{"formula": "YCo2In", "sg": "Pmma", "xc": "PET-OMat-S (machine-learned potential)", "volume [Å³/atom]": 18}
{"formula": "Ti₂V₃Cu", "sg": "R-3m", "xc": "HSEsol", "volume [Å³/atom]": 14}
{"formula": "MnPtS4", "sg": "C2/m", "xc": "HSE06", "largest spin moment on one atom [μB]": 3.490}
{"formula": "Fe₂CoPt₂Ni", "sg": "P4mm", "xc": "r2SCAN", "density of states within about 0.2 eV of the Fermi level [states/eV per atom]": 0.832, "spin polarisation near the Fermi level [%]": -66.44, "shear modulus (Hill average) [GPa]": 89.20, "Young's modulus (Hill average) [GPa]": 234.2, "elastic constant C11 [GPa]": 376.2, "elastic constant C12 [GPa]": 89.72}
{"formula": "Ta₃SnO₈", "sg": "P2", "case": "lattice fixed to that of V₃SnO₈", "xc": "PBEsol", "reflectance at 589 nm [%]": 31.08, "refractive index at 589 nm": 2.063, "extinction coefficient at 589 nm": 1.610, "refractive index at 193 nm": 2.350, "extinction coefficient at 193 nm": 1.160}
{"formula": "In2Al2PAs3", "sg": "Cmm2", "case": "+1.5% biaxial strain in the (001) plane", "xc": "PBEsol+D3(BJ)", "calculated smallest direct gap [eV]": 0.997}
{"formula": "Sb5GaP5As", "sg": "Pmm2", "xc": "PBEsol", "volume [Å³/atom]": 26}
{"formula": "Ti₃Mo₂C₂N₃", "sg": "R3m", "case": "at a pressure of 4 GPa", "xc": "LDA", "density of states within about 0.2 eV of the Fermi level [states/eV per atom]": 0.433}
{"formula": "Rb₃AlF₆", "sg": "I4/m", "xc": "GW (G0W0 from HSE06)", "calculated smallest direct gap [eV]": 10.76}
{"formula": "HfWO4", "sg": "C2/m", "xc": "PET-OMat-S (machine-learned potential)", "lowest optical phonon at the zone centre (negative if imaginary) [cm⁻¹]": 73.28}
{"formula": "Cr₄RhPt", "sg": "F-43m", "xc": "TM", "volume [Å³/atom]": 12}
{"formula": "K₂TaAlO₆", "sg": "Fm-3m", "case": "-3% [001] uniaxial strain", "xc": "PBEsol", "volume [Å³/atom]": 12}